Calculated properties

compound & symmetry & case & method & remark & density of states within about 0.4 eV of the Fermi energy [states/eV per atom] \\
\hline
WC-type molybdenum monocarbide & - & - & r2SCAN+SOC & - & 0.215 \\
monoclinic Zr$_{4}$InN & P2/m & neutral native zirconium interstitial (Zr$_\text{i}$), 24-atom cell & PBEsol & doubtful: the average over energy may be far from the value at the Fermi level itself, and can even change the other way & 0.755 \\